Compound; Space group; System; Functional; Remark; Result
Cu3Au-type La3In; -; -; DFT-r2SCAN; -; "elastic modulus C44 22.11 GPa; ν (Hill average) 0.299; vL (polycrystal) 3.098 km s⁻¹; transverse acoustic velocity vT in polycrystalline form 1.658 km s⁻¹; Debye temperature from elastic constants 172.4 K"
Al5P3As2; I-4m2; -; DFT-PBEsol; -; "mass per unit volume 2.929 g/cm^3; average nearest-neighbor distance ⟨dNN⟩ 2.394 Å; lattice parameter a 3.930 Å; c 27.73 Å; average of the 4 shortest interatomic distances from the Al site 2.405 Å"
Mg2ZnPAs; P3m1; -; mBJ; -; CBM effective mass 0.26 m_0
Si2GeO6; C2; uniaxial strain ε = -1% along [010]; DFT-PBE; doubtful; orientationally averaged effective hole mass (harmonic average) 3.588 m_0
KCa4AsO3; P-6m2; -; DFT-PBE; -; heat of formation -1.91 eV/atom
YSc2InN4; I-4m2; uniaxial strain ε = -2% along [110]; DFT-PBEsol; -; atomic volume 12.2 Å³/atom
CaMg7Ge4; P-43m; -; HSEsol; -; theoretical minimum direct band gap 0.787 eV
CuPt-ordered Ga2PAs; R3m; ε_biax = +2% in the (0001) plane; SCAN; -; "strain energy 9.764 meV per atom; average in-plane normal stress (+ tensile, − compressive) 3.516 GPa"